{"formula": "Cu1 Pt4 Ta3", "sg": "No. 47", "xc": "PET-MAD-S 1.6 (machine-learned potential)", "frequency of the lowest Γ-point optical mode (negative values denote imaginary frequencies) [1/cm]": 62.29}
{"formula": "K2HfWO6", "sg": "Fm-3m", "xc": "LAK", "calculated energy gap [eV]": 2.5}
{"formula": "Ga5Al3N7P", "sg": "P3m1", "xc": "MACE-MPA-0 (machine-learned potential)", "heat of formation [eV per atom]": -0.7}
{"formula": "Nb1 W1 Zr1", "sg": "No. 74", "xc": "LDA", "remark": "doubtful: it includes the strain energy of another functional's geometry", "heat of formation [eV per atom]": 0.3}
{"formula": "Ag2 Cu3 Pt1", "sg": "No. 164", "case": "on the lattice of NiCu3Ag2", "xc": "HSE06", "calculated energy gap [eV]": 0.0}
{"formula": "ordered Hf₀.₅Zr₀.₅VGe", "sg": "No. 107", "xc": "r2SCAN", "frequency of the lowest Γ-point optical mode (negative values denote imaginary frequencies) [1/cm]": 115.5}
{"formula": "Hf1 S5 Se3 Sn3", "sg": "No. 160", "xc": "HSE06", "calculated energy gap [eV]": 1.1}
{"formula": "HfNb3", "sg": "P4/mmm", "xc": "optB88-vdW", "cell volume per atom [Å³/atom]": 19}
{"formula": "Mg2 Na2 O7 Si2", "sg": "No. 162", "xc": "PBEsol", "heat of formation [eV per atom]": -2.7}
{"formula": "Au3 Cu1 Ni6 Zn2", "sg": "No. 12", "xc": "HSE06", "remark": "doubtful: the cell isn't fully relaxed", "cell volume per atom [Å³/atom]": 14}
{"formula": "Br6 Hg1 K1 La1", "sg": "No. 149", "case": "at 1 GPa", "xc": "r2SCAN", "cell volume per atom [Å³/atom]": 36}
{"formula": "Cu1 Ir1 Rh1 W1", "sg": "No. 119", "xc": "PBEsol", "remark": "without LO-TO splitting", "top zone-centre optical mode [1/cm]": 221}
{"formula": "Ag1 Li1 Sc2 Te4", "sg": "No. 82", "xc": "PBEsol", "heat of formation [eV per atom]": -0.8}
{"formula": "Cs2PbMnBr6", "sg": "P-3m1", "xc": "HSE06", "net magnetic moment μ [Bohr magnetons per atom]": 0.5}
{"formula": "Au2 La1 P2 Sr1", "sg": "No. 164", "xc": "PBEsol", "bulk modulus K [GPa]": 86}
{"formula": "Al1 Ga2 Li3 O6", "sg": "No. 12", "xc": "r2SCAN", "frequency of the lowest Γ-point optical mode (negative values denote imaginary frequencies) [1/cm]": 161.5, "relative permittivity ε_r (electronic contribution, averaged over directions)": 3.277, "n_∞ (orientational average)": 1.810}
{"formula": "ordered In₀.₆Al₀.₄P₀.₂Sb₀.₈", "sg": "No. 160", "case": "+2% biaxial strain in the (0001) plane", "xc": "PBEsol", "cell volume per atom [Å³/atom]": 31}
{"formula": "Ag2 Ge2 Sr1", "sg": "No. 139", "xc": "r2SCAN+SOC", "DOS near E_F (about ±0.2 eV) [states/eV per atom]": 0.293}
{"formula": "Hf1 O8 Si3", "sg": "No. 12", "xc": "r2SCAN", "density ρ [g/cm^3]": 6.108, "mean nearest-neighbour distance [angstrom]": 1.805, "lattice parameter along the a axis [angstrom]": 8.555, "unit-cell edge length b [angstrom]": 5.719, "cell parameter along the c axis [angstrom]": 4.346, "lattice angle β of the conventional cell [deg]": 92.37}
{"formula": "ordered Mg₀.₄Cd₀.₂Zn₀.₄S", "sg": "No. 119", "case": "+1.5% biaxial strain in the (001) plane", "xc": "HSE06", "calculated minimum vertical band gap [eV]": 3.338}
{"formula": "ordered Mg₀.₅Cd₀.₅PtIn", "sg": "No. 115", "xc": "r2SCAN+rVV10+SOC", "cell volume per atom [Å³/atom]": 21}
{"formula": "ZnS", "sg": "P63mc", "case": "at 10 GPa", "measured": "ZnS (cubic, F-43m) at ambient pressure: band gap = 3.68 eV (298 K)", "xc": "r2SCAN0", "calculated minimum vertical band gap [eV]": 4.916}
{"formula": "Al2 Ga4 N1 Sb5", "sg": "No. 156", "xc": "PBEsol", "heat of formation [eV per atom]": 0.1}
{"formula": "Mo1 S8 Te3", "sg": "No. 166", "xc": "vdW-DF-cx", "remark": "doubtful: it includes the strain energy of another functional's geometry", "heat of formation [eV per atom]": -0.2}